Simulation summary

Compound  Space group  System  Functional  Remark  Result
HfTl2O3  Cmcm  -  r2SCAN+rVV10  -  formation energy -2.11 eV per atom
PdSr4Se3  R-3m  -  r2SCANh  -  net magnetic moment 0.00 μB per atom
As12SeS8  P-1  -  DFT-HSE06  -  theoretical band gap 2.73 eV
Mg4ZnS5  P21  start: r²SCAN  GW (G₀W₀@r2SCAN)  -  theoretical band gap 5.19 eV
Sn3Ga5In7Zr5  I4/m  -  DFT-r2SCAN  -  bulk modulus 89 GPa
RbMg6AlGe3O14HF  P-1  -  DFT-r2SCAN  -  shear modulus 38 GPa; Young's modulus 95 GPa
ordered Mg0.5Cd0.5S  P41212  -  DFT-HSE06  -  theoretical band gap 3.37 eV
PdCs2I2Cl4(213) surface  I4/mmm  -  DFT-r2SCAN  -  surface energy 0.14 J/m²
SnCu2Cs2Se2S2  C2/m  -  r2SCAN+rVV10  -  theoretical band gap 1.31 eV
NiCoMnTiSb2  R3m  -  DFT-r2SCAN  -  volume 17.0 Å³ per atom
Mo3Pd2  I4/mmm  -  DFT-r2SCAN  -  density 10.88 g/cm³; energy above competing phases 92 meV/atom; cohesive energy 4.96 eV/atom; states at Fermi level 0.72 per eV per atom
ordered ZrCoGa1.5Al3.5(001) surface  Pma2  slab: large  DFT-r2SCAN  -  adsorption energy of H by r2SCAN -0.15 eV; adsorption energy of N by r2SCAN -1.15 eV; adsorption energy of H less that of N by r2SCAN 0.99 eV
WSc2O6  P2/c  -  DFT-r2SCAN  -  volume 10.9 Å³ per atom
Ti2Sb3S4  P21/m  -  r2SCAN+D4  -  density 4.65 g/cm³; energy above competing phases 36 meV/atom; states at Fermi level 0.26 per eV per atom
BaTh3RuS3  P4/mmm  -  r2SCAN+rVV10  -  density 8.38 g/cm³; cohesive energy 6.29 eV/atom; states at Fermi level 0.58 per eV per atom
Cd3As2S8(111) surface  P-4n2  -  r2SCAN+rVV10  about 0.6 eV more on a face of like energy  semilocal ionisation energy 6.47 eV; semilocal electron affinity 4.11 eV